* hexagonal WC(10-10) covered by orthorhombic NbB(010), coincidence cell 2: r2SCAN+rVV10 W_sep 5.26 J/m2, shortest nearest-neighbour distance across the interface 2.03 Å, contact potential difference -1.32 eV